{"compound": "a shorted capacitor of polar (Pca21) Hf0.5Zr0.5O2 (001) between O-ended RuO2(100) electrodes", "system": "8 cation planes thick, ordered alloy, rutile RuO2 strained to fit the film, abrupt single-domain model, polarization counted from cubic fluorite, polarized from bottom to top, with one O moved from the film's outermost layer into the electrode at the top interface, one per 79 Å², neutral cell", "method": "r²SCAN+rVV10", "remark": "this method missed its lab check; the film became distorted at an interface", "ΔE for O transfer (film → electrode) [eV]": 4.96}
{"compound": "a shorted capacitor of polar (Pca21) ZrO2 (001) between O-ended IrO2(100) electrodes", "system": "8 cation planes thick, rutile IrO2 strained to fit the film, single domain, polarization counted from cubic fluorite, polarized from bottom to top, with one O moved from the film's outermost layer into the electrode at the top interface, one per 80 Å², neutral cell", "method": "LDA on r²SCAN+rVV10 geometries", "remark": "the same calculation in r2SCAN+rVV10 missed its lab check; an electrode reconstructed; the film didn't stay uniform, so its phase and any polarization are only the starting ones", "ΔE for O transfer (film → electrode) [eV]": 5.65}
{"compound": "shorted ZrN/Hf0.5Zr0.5O2/ZrN ferroelectric capacitor (Pca21 film, all layers (001)-oriented)", "system": "8 cation planes thick, ordered alloy, rock-salt ZrN strained to fit the film, abrupt single-domain model, polarization counted from cubic fluorite, polarized from bottom to top, with one O moved from the film's outermost layer into the electrode at the bottom interface, one per 53 Å², neutral cell", "method": "RPBE on r²SCAN+rVV10 geometries", "remark": "the same calculation in r2SCAN+rVV10 missed its lab check; the defect may be spread over several sites; includes a slide or shear of the stack; includes the electrode's rearranging", "ΔE for O transfer (film → electrode) [eV]": 3.47}
{"compound": "a shorted capacitor of polar (Pca21) Hf0.5Zr0.5O2 (001) between Ta(110) electrodes", "system": "8 cation planes thick, ordered alloy, bcc Ta strained to fit the film, abrupt single-domain model, polarization counted from cubic fluorite, polarized from bottom to top, with one O moved from the film's outermost layer into the electrode at the top interface, one per 79 Å², neutral cell", "method": "PBEsol with a finer k-mesh on r²SCAN+rVV10 geometries", "remark": "the same calculation in r2SCAN+rVV10 missed its lab check", "ΔE for O transfer (film → electrode) [eV]": 0.91}
{"compound": "short-circuited TiN(111)/HfO2(001)/TiN(111) capacitor with a polar Pca2_1 film and Ti-terminated electrodes", "system": "8 cation planes thick, rock-salt TiN strained to fit the film, abrupt single-domain model, polarization counted from cubic fluorite, polarized from bottom to top, with one O moved from the film's outermost layer into the electrode at the top interface, one per 79 Å², neutral cell", "method": "LDA on r²SCAN+rVV10 geometries", "remark": "the same calculation in r2SCAN+rVV10 missed its lab check; an electrode reconstructed; the defect may be spread over several sites", "ΔE for O transfer (film → electrode) [eV]": -0.19}
{"compound": "Pca2_1 HfO2(001) ferroelectric capacitor with IrAl(110) top and bottom electrodes in short circuit", "system": "8 cation planes thick, CsCl-type IrAl strained to fit the film, abrupt single-domain model, polarization counted from cubic fluorite, polarized from bottom to top, with one O moved from the film's outermost layer into the electrode at the top interface, one per 79 Å², neutral cell", "method": "PBEsol on r²SCAN+rVV10 geometries", "remark": "the same calculation in r2SCAN+rVV10 missed its lab check", "ΔE for O transfer (film → electrode) [eV]": 3.65}
{"compound": "MFM capacitor at V = 0 (film: Pca21 HfO2 (001), both electrodes: Rh (110))", "system": "8 cation planes thick, fcc Rh strained to fit the film, abrupt single-domain model, polarization counted from cubic fluorite, polarized from bottom to top, with one O moved from the film's outermost layer into the electrode at the top interface, one per 79 Å², neutral cell", "method": "PBEsol with a finer k-mesh on r²SCAN+rVV10 geometries", "remark": "the same calculation in r2SCAN+rVV10 missed its lab check; includes a slide or shear of the stack", "ΔE for O transfer (film → electrode) [eV]": 3.75}